First-principles data

Crystal & Case & Method & Remark & Solute binding energy relative to a substitutional site in bulk Mo, negative if bound [eV] \\
\hline
P at the bcc Mo Σ13 (431)[-111] symmetric tilt boundary & solute replacing Mo at 1.7 Å from the GB plane, coverage of 1 atom per 1.01 nm² & r²SCAN & this method missed its lab check & -1.14 \\